Calculated properties

Br2 In1 Sb4 Sc1 Se8, sheet
functional: HSE06 hybrid DFT
electron affinity: 4.06 eV